| Formula | Symmetry | Functional | Magnetic moment [Bohr magnetons per atom] |
|---|---|---|---|
| Cl7Fe2Rb | No. 4 | DFT-PBE | 0.00 |
| KLiPt | No. 129 | DFT-r2SCAN | 0.00 |
| InNaSn2 | No. 19 | DFT-r2SCAN | 0.00 |
| HNaO | No. 176 | DFT-PBE | 0.00 |